With LAK ΔSCF on r2SCAN geometries, we obtain for an O atom (neighbours Ga at 1.82 Å (which has 4 O), Zn at 1.94 Å (4 O), In at 2.13 Å (4 O); 2.93 Å from the defect) at an O vacancy holding one H (charge -1; as H on metal; the missing O was bonded to 1 In and 2 Ga; nearest metals Ga at 1.6 Å, In at 2.1 Å, Ga at 2.5 Å, Zn at 3.4 Å and In at 3.5 Å) in low-density non-crystalline InGaZnO$_4$ (mass density 5.53 g/cm³) (remark: not checked against measurements; a learned potential made the glass; metals trap two of the electrons, and in HSE06 such forms are almost never as stable as charge +1; includes a lasting rearrangement of the glass; without the cell's charged background, about 0.2 eV higher per unit of positive charge) an O 1s BE shift vs. mean O BE of the defect-free film of 0.07 eV.
Calculations on the reaction Si-O + HCl → Si-Cl + H-O of one molecule with one Si-O bond in organosilicate glass (SiCOH) with two methyl groups to three Si (modelled as Si27C18O45H54) (at one 1.62 Å bond picked as typical, with the attacked Si bonded to 4 O, and the leaving O to 2 Si at an angle of 139° to the bond) with PBE0-D3(BJ) on r2SCAN+rVV10 geometries (remark: the glass is a bond-switching model) yield a calculated zone-centre energy gap of the cell prior to the molecule's arrival of 7.97 eV, a calculated E$_g$(Γ) of the cell in the reactant complex of 8.00 eV, a calculated HOMO–LUMO gap of the transition-state cell at Γ of 7.23 eV and a calculated supercell band gap at Γ in the product state of 7.94 eV.
With ωB97X-D3(BJ), we obtain for gaseous Sn(O2CH)2⁻ (doublet, rearranged, anion of: bis(formato)tin) a zero point energy (ZPE) of 1.239 eV.
Calculations on CH$_3$CH$_2$CHC* → CH$_3$CHCHC* + H* on the Al-terminated θ-CuAl$_2$(001) surface with rev-vdW-DF2 (remark: this method missed its lab check) yield an activation energy from the adsorbed reactant of 0.91 eV.
Calculations on the etch reaction MgO(s) + 2 HCl(g) + TMEDA(g) → MgCl2(TMEDA)(g) + H2O(g) (TMEDA = tetramethylethylenediamine) of bulk MgO (space group Fm-3m) with ωB97M-V//r2SCAN+rVV10 (remark: only r2SCAN+rVV10 has a lab check's verdict) yield a net reaction energy per atom removed of -0.93 eV.
With r2SCAN meta-GGA, we obtain for Cu interstitial in a-Nb$_2$O$_5$ (q = +1, mean over supercells) (remark: a learned potential made the glass) a Cu Bader charge, transition-state configuration of migration of 0.84 e, a total magnetisation at the diffusion saddle point of 0 Bohr magnetons, a first-neighbor distance of Cu at the saddle point for migration of 1.85 Å and an elastic strain energy of the glass network at the migration transition state of 0.77 eV.
With r2SCAN meta-GGA, we obtain for an O atom (bonded to 2 In and 2 Zn; 3.07 Å from the defect) at an O vacancy holding one H (charge -1; as H on metal; the missing O was bonded to 2 In, 1 Ga and 1 Zn; nearest metals Zn at 1.9 Å, Ga at 2.0 Å, In at 2.1 Å, In at 2.4 Å and Ga at 3.4 Å) in amorphous In-Ga-Zn oxide (In:Ga:Zn = 3:1:2) (remark: not checked against measurements; a learned potential made the glass; it may ionize in a larger cell; metals trap two of the electrons, and in HSE06 such forms are almost never as stable as charge +1; without the cell's charged background, about 0.2 eV higher per unit of positive charge; with the core hole its sign may differ) an O 1s binding energy shift in the initial-state approximation, relative to the O mean in the pristine film of 0.58 eV and a ΔE$_B$(O 1s, initial state) with respect to the same site in the defect-free cell of 0.10 eV.
With DFT (PBEsol), we obtain for a 5-atom Cu cluster on bare Si(100), with buckled dimers (p(2×2)) (lowest form found, unreacted with the surface) (remark: the same calculation in r2SCAN+rVV10 missed its lab check; an atom lies within the surface; rests on an intact structure that is metastable against reacting with the surface) a detachment energy of one atom to an isolated adatom of 0.42 eV.
With r2SCAN meta-GGA, we obtain for a Mn-on-Si substitution in tetragonal GeSi$_3$ (space group #115) (ordered alloy, host site 2g (neighbors: 2 × Si, 2 × Ge, ⟨d⟩ = 2.38 Å)) (remark: may be far off, from a poor partition) a Bader charge on Mn for defect charge state q = +1 of 0.49 e, a Bader charge on Mn for defect charge state q = 0 of 0.54 e and a Bader charge on Mn for defect charge state q = -1 of 0.58 e.
Calculations on electron-impact dissociative attachment of IrCl(PF3) gas forming Ir(PF3) and Cl⁻ with r2SCAN-D4//ωB97X-D3(BJ) (remark: not checked against measurements) yield a reaction threshold energy from thermochemistry at 0 K of -0.07 eV.
With rev-vdW-DF2, we obtain for an ordered monolayer of the carboxylic acid C11H5F17O2 (R-COOH → RCOO* + ½ H2, R = 1H,1H,2H,2H-perfluorodecyl) on clean Cu(100) single-crystal surface (3.16 molecules/nm², 1 per cell) (remark: not checked against measurements) a reaction energy per molecule relative to the uncoated surface and gas-phase molecules (negative = favorable) of -1.43 eV, a SAM formation energy per area vs the unfunctionalized surface and gas-phase precursor (favorable when negative) of -4.5 eV/nm² and a surface work function prior to functionalisation of 4.81 eV.
Calculations on IrI adsorbed on IrAl(110) exposing both Al and Ir atoms with r2SCAN+rVV10//rev-vdW-DF2 (remark: the same calculation in rev-vdW-DF2 missed its lab check) yield a formation energy relative to Ir(s), HI(g) and H$_2$(g) of -0.31 eV.